Calculated properties

DFT (r2SCAN) gives Mg2Ga6Al (Amm2) a width of hyperbolic range of 0.00 eV and a mean interband ε2 from 800 to 2500 nm of 136.
DFT (r2SCAN) gives Sr2CaGa2Ge2 (Immm) a width of hyperbolic range of 0.48 eV and a mean interband ε2 from 800 to 2500 nm of 8.1.
DFT (r2SCAN) gives CaCuIn (Pnma) a width of hyperbolic range of 0.00 eV and a mean interband ε2 from 800 to 2500 nm of 37.
DFT (r2SCAN) predicts that strontium digallide (P6/mmm) has a width of hyperbolic range of 0.00 eV and a mean interband ε2 from 800 to 2500 nm of 15.
DFT (r2SCAN) gives La3ScIn12 (P4/mmm) a width of hyperbolic range of 0.00 eV and a mean interband ε2 from 800 to 2500 nm of 42.
DFT (r2SCAN) predicts that Li4ZnAl3 (P-4m2) has a width of hyperbolic range of 0.00 eV and a mean interband ε2 from 800 to 2500 nm of 15.
DFT (r2SCAN) predicts that La3Cu2Ga (Cmmm) has a width of hyperbolic range of 0.00 eV and a mean interband ε2 from 800 to 2500 nm of 37.
DFT (r2SCAN) gives Ti8C4O3N (R-3m) a width of hyperbolic range of 0.18 eV and a mean interband ε2 from 800 to 2500 nm of 15.
DFT (r2SCAN) gives La5Mg4Zn4 (I4/m) a width of hyperbolic range of 0.00 eV and a mean interband ε2 from 800 to 2500 nm of 49.
r2SCAN+rVV10 gives ordered Sr0.5Ca0.5Cu (R3m) a width of hyperbolic range of 0.00 eV and a mean interband ε2 from 800 to 2500 nm of 28.
DFT (r2SCAN) predicts that ordered Ta0.5Nb0.5Pd (Pmmm) has a width of hyperbolic range of 0.00 eV and a mean interband ε2 from 800 to 2500 nm of 41.
DFT (r2SCAN) gives La4AgSnO (Cmcm) a width of hyperbolic range of 0.00 eV and a mean interband ε2 from 800 to 2500 nm of 32.
DFT (r2SCAN) gives Sc5N4 (R-3m) a width of hyperbolic range of 0.00 eV and a mean interband ε2 from 800 to 2500 nm of 19.
DFT (r2SCAN) gives Pd12SnSb3 (P4/mmm) a width of hyperbolic range of 0.00 eV and a mean interband ε2 from 800 to 2500 nm of 27.
DFT (r2SCAN) predicts that CaPtCd (Pnma) has a width of hyperbolic range of 0.00 eV and a mean interband ε2 from 800 to 2500 nm of 29.
DFT (r2SCAN) gives Ba3Mg2In4 (C2/m) a width of hyperbolic range of 0.00 eV and a mean interband ε2 from 800 to 2500 nm of 26.
DFT (r2SCAN) gives Ta3Al5 (Cmmm) a width of hyperbolic range of 0.00 eV and a mean interband ε2 from 800 to 2500 nm of 46.
DFT (r2SCAN) gives Ni3Au2In2 (R-3m) a width of hyperbolic range of 0.00 eV and a mean interband ε2 from 800 to 2500 nm of 25.
DFT (r2SCAN) gives YSc3Pd2 (Pmc21) a width of hyperbolic range of 0.00 eV and a mean interband ε2 from 800 to 2500 nm of 30.
DFT (r2SCAN) gives Ni2Te3 (R-3c) a width of hyperbolic range of 0.00 eV and a mean interband ε2 from 800 to 2500 nm of 39.
DFT (r2SCAN) gives BaRhSn5 (P4/mmm) a width of hyperbolic range of 0.00 eV and a mean interband ε2 from 800 to 2500 nm of 52.
DFT (r2SCAN) predicts that Ag2GaAl2 (P-3m1) has a width of hyperbolic range of 0.00 eV and a mean interband ε2 from 800 to 2500 nm of 97.
DFT (r2SCAN) predicts that Mg6CuIn (I4/mmm) has a width of hyperbolic range of 0.00 eV and a mean interband ε2 from 800 to 2500 nm of 56.
DFT (r2SCAN) gives SrBiPtO6 (P312) a width of hyperbolic range of 0.17 eV and a mean interband ε2 from 800 to 2500 nm of 1.9.
DFT (r2SCAN) gives Sr2Ni3Si2 (Pmma) a width of hyperbolic range of 0.00 eV and a mean interband ε2 from 800 to 2500 nm of 30.
DFT (r2SCAN) gives La2NiPdCu (P21/m) a width of hyperbolic range of 0.00 eV and a mean interband ε2 from 800 to 2500 nm of 39.
DFT (r2SCAN) predicts that Ca2Mg5Ag4 (Fmmm) has a width of hyperbolic range of 0.00 eV and a mean interband ε2 from 800 to 2500 nm of 36.
DFT (r2SCAN) predicts that La4Ag3Au (Pm) has a width of hyperbolic range of 0.00 eV and a mean interband ε2 from 800 to 2500 nm of 44.
DFT (r2SCAN) gives Zr6Al7 (R-3m) a width of hyperbolic range of 0.00 eV and a mean interband ε2 from 800 to 2500 nm of 45.
DFT (r2SCAN) gives In14SnBi (P4/mmm) a width of hyperbolic range of 0.00 eV and a mean interband ε2 from 800 to 2500 nm of 70.
DFT (r2SCAN) predicts that Y2Zr3Rh2 (C2/m) has a width of hyperbolic range of 0.00 eV and a mean interband ε2 from 800 to 2500 nm of 44.
r2SCAN+rVV10 predicts that Sn2TaS2 (P63/mmc) has a width of hyperbolic range of 0.41 eV and a mean interband ε2 from 800 to 2500 nm of 35.